First-principles data

| Crystal | Symmetry | Theory | Result |
|---|---|---|---|
| orthorhombic MgRhSi$_3$ | Imm2, No. 44 | r2SCAN | elastic stiffness constant C$_{44}$ 56.3 GPa; elastic stiffness constant C$_{55}$ 26.8 GPa; elastic stiffness constant C$_{66}$ 24.1 GPa |
| Ba4LuMn3O12 | R-3m | r2SCAN+U | number of electrons in occupied 5p states per Ba atom 5.9; occupied Ba 5p band center relative to the Fermi level -10.53 eV; number of electrons in occupied 5d states per Lu atom 1.4; occupied Lu 5d band center relative to the Fermi level -2.67 eV; number of electrons in occupied 4f states per Lu atom 13.9; occupied Lu 4f band center relative to the Fermi level -1.84 eV |
| trigonal HfTeS | P3m1, No. 156 | r2SCAN+rVV10 | minimum Hf–S interatomic distance 2.54 Å; minimum Hf–Te interatomic distance 2.88 Å |
| monoclinic Sr$_2$TeBrCl | C2/m, No. 12 | r2SCAN+SOC | energy separation of the spin-split valence bands 0.00 meV; α (VB spin splitting) 0.00 eV Å; magnitude of the conduction-band spin splitting 0.00 meV; spin-splitting strength α in the conduction band 0.00 eV Å |